Within binary-encounter-Bethe (BEB) theory on G0W0 levels//ωB97X-D3(BJ), gaseous ScCl3(SMe2) (name: trichloro(dimethyl sulfide)scandium) (remark: not checked against measurements) is found to have a total electron-impact ionization cross section at 12 eV of 0.438 Å², a total electron-impact ionization cross section at 15 eV of 3.71 Å², a total electron-impact ionization cross section at 20 eV of 9.36 Å², a total electron-impact ionization cross section at 30 eV of 17.0 Å², a total electron-impact ionization cross section at 50 eV of 22.7 Å² and a total electron-impact ionization cross section at 70 eV of 23.6 Å².